monoclinic zirconium dioxide [P21/c, monoclinic], silicon–niobium defect pair (Si(Zr)–Nb(Zr)), charge 0, spin 1/2, about C1 symmetry, nucleus: Nb with 7 O at 2.00 to 2.51 Å, part of the defect and with the most spin
functional: HSE06 hybrid DFT
remark: transition-metal guests' couplings missed their lab check; the orbital term is left out, and may be large
dipolar ⁹³Nb hyperfine coupling T (A∥ = A_iso + 2T): 96.4 MHz

wurtzite GaN [P63mc], Nb on Ga's site, charge +1, spin 1/2, about C1 symmetry, nucleus: Nb with 4 N at 1.98 to 2.05 Å, part of the defect and with the most spin
functional: HSE06 hybrid DFT
remark: transition-metal guests' couplings missed their lab check; the orbital term is left out, and may be large
dipolar ⁹³Nb hyperfine coupling T (A∥ = A_iso + 2T): -91.8 MHz

monoclinic hafnia [P21/c, monoclinic], niobium–carbon defect pair (Nb(Hf)–C(O)), charge -2, spin 1/2, on the O site with 4 Hf at a mean 2.20 Å, about C1 symmetry, nucleus: Nb with 1 C at 1.99 Å and 6 O at 2.10 to 2.36 Å, part of the defect and with the most spin
functional: DD-PBE0 on HSE06 geometries
remark: transition-metal guests' couplings missed their lab check; the orbital term is left out, and may be large
dipolar ⁹³Nb hyperfine coupling T (A∥ = A_iso + 2T): -94.1 MHz

corundum (aluminum oxide), aluminum-site niobium (Nb(Al)), charge -1, spin 3/2, about C3 symmetry, nucleus: Nb with 6 O at 2.11 to 2.16 Å, part of the defect and with the most spin
functional: HSE06 hybrid DFT
remark: transition-metal guests' couplings missed their lab check; the orbital term is left out, and may be large
dipolar ⁹³Nb hyperfine coupling T (A∥ = A_iso + 2T): 0.97 MHz